DFT results

According to HSE06 hybrid DFT, a (100) surface slab of CsHSe (film thickness ~10 Å, plane indexed on the ordered lattice, Tl replacing the outermost Cs atoms) has an ionization energy of 5.25 eV.

At the r2SCAN meta-GGA level, a 2D slab of WMo2S5Te (Cm) (3-layer) (remark: doubtful) shows an ionization energy of 3.83 eV.

At the HISS level, an IrAsTe(001) slab (P213) (9.2 Å thick film) shows an ionization energy of 5.40 eV.

According to DFT (PBEsol), an ordered Mg0.5Hg0.5S(010) slab (Cm) (3.8 Å thick film) has an ionization energy of 5.94 eV.

At the DFT (PBEsol) level, a K2PuCl6(110) slab (C2/m) (17.6 Å thick film) shows an ionization energy of 5.70 eV.

At the r2SCAN+rVV10 level, a LiO(001) slab (Pnma) (9.2 Å thick film) shows an ionization energy of 4.13 eV.

At the r2SCAN+rVV10 level, a 2D slab of Bi5SbS2Te7 (Cm) (2-layer) shows an ionization energy of 5.41 eV.

At the r2SCAN+SOC level, a Ga3B2P3Sb2(11-20) slab (R3m) (7.5 Å thick film) shows an ionization energy of 5.03 eV.

According to DFT (PBEsol), a scheelite-type LiBiF4(101) slab (9.6 Å thick film) has an ionization energy of 6.90 eV.

According to r2SCAN meta-GGA, the (001) surface of ScSeS (C2/m) (10.1 Å film) has an ionization energy of 5.43 eV.

At the r2SCAN meta-GGA level, the (010) surface of CsBr3 (Pnma) (6.5 Å film) shows an ionization energy of 6.37 eV.

At the r2SCAN+D3(BJ) level, a Sc2V2O7(010) slab (C2/m) (13.3 Å thick film) shows an ionization energy of 3.54 eV.

At the DFT-LDA level, a (110) surface slab of InP (t ≈ 10 Å, outermost P atoms replaced with N) shows an ionization energy of 5.08 eV.

According to WC, a Zn2OS(110) slab (I-42d) (3.5 Å thick film) has an ionization energy of 6.31 eV.

According to DFT (PBEsol), the (100) surface of Cs3AgF4 (Immm) (8.1 Å film) has an ionization energy of 3.04 eV.

According to r2SCAN+rVV10, a 2D slab of CoSb2O3Br2 has an ionization energy of 5.74 eV.